Within LAK with a full core hole on r2SCAN geometries, an O atom (neighbours Ga at 1.80 Å (which has 4 O), Zn at 2.00 Å (5 O), In at 2.11 Å (6 O)) in a-InGaZnO4 (cooling rate 270 K/ps) (defect-free, quenched sample 7, 1 eV broadening, energy scale calibrated to ZnO's measured peak) (remark: such values missed their lab check; a learned potential made the glass) is found to have an O K-edge onset energy (σ = 0.25 Mb) of 531.80 eV, a center of gravity of the O K-edge absorption from 528 to 548 eV of 538.37 eV, an energy of the 1st of 3 peaks in the oxygen K-edge X-ray absorption spectrum of 534.2 eV, an O K-edge NEXAFS peak energy (2nd peak out of 3) of 538.5 eV and an oxygen K-edge NEXAFS peak position (3rd peak out of 3) of 541.3 eV.
An O atom (neighbours Zn at 1.95 Å (which has 4 O), Zn at 2.03 Å (4 O), Zn at 2.06 Å (4 O), In at 2.18 Å (6 O)) in amorphous indium-zinc oxide (1:2 In:Zn) (defect-free, quenched sample 6, 1 eV broadening, energy scale calibrated to ZnO's measured peak) was studied in r2SCAN with half a core hole (remark: such values missed their lab check; a learned potential made the glass), where its O K-edge onset energy (σ = 0.25 Mb) equals 531.87 eV, its center of gravity of the O K-edge absorption from 528 to 548 eV equals 538.44 eV, its energy of the 1st of 2 peaks in the oxygen K-edge X-ray absorption spectrum equals 534.9 eV and its O K-edge NEXAFS peak energy (2nd peak out of 2) equals 537.1 eV.